C11b tungsten disilicide, Ta incorporated on the W sublattice (Ta_W), 1 out of 9 | PBEsol | ΔE_sub -0.18 eV
CuSi2P3 (space group P3m1, #156), (11-20) facet, film thickness 5.6 Å | LDA | WF 5.15 eV
germanium diselenide (GeSe2) (space group I-42d, #122), (110) facet, film thickness 12.8 Å | LDA | E_vac − E_CBM 4.82 eV
manganese bismuth (MnBi) (space group P6_3/mmc, #194), (11-20) facet, film thickness 8.6 Å | LDA | near-Fermi-level density of states (DOS, window half-width ≈ 0.4 eV) 0.765 states/eV per atom | spin polarisation near the Fermi level -19.38 % | largest single-site spin moment (m_max) 3.558 μ_B